Computed values

compound & symmetry & theory & volume [Å³ per atom] \\
\hline
V3Cr2Al & P4/mmm & HSE & 12.7 \\
Sb3TeSe & P2/m & GGA-PBEsol & 28.7 \\
orthorhombic ScNiZnAl & Imm2 & HSE & 14.8 \\
monoclinic YGa$_{3}$Cu$_{4}$O$_{8}$ & C2/m & SevenNet-l3i5 (machine-learned potential) & 12.4 \\